First-principles data

[r2SCAN] Mg2HgZnS4 [R3m], R3m order with 30% unlike pairs: energy per atom referenced to the R3m-ordered phase with 20% unlike pairs = 0.365 meV per atom